First-principles data

aniline adsorbed on bare TiN(100), molecularly adsorbed at 0.86 per nm² | r2SCAN+rVV10 | length of the shortest adsorbate-to-surface N-Ti bond 2.37 Å | largest change in C-N bond length on adsorption 0.020 Å
BuNH2 adsorbed on hydroxylated anatase TiO2(001), with 4.7 terminal OH per nm², molecularly adsorbed at 0.78 per nm² | r2SCAN+rVV10 (remark: the real surface's reconstruction is left out; at best metastable, as a reacted form is lower in r2SCAN+rVV10) | length of the shortest adsorbate-to-surface N-Ti bond 2.25 Å | largest change in C-N bond length on adsorption 0.020 Å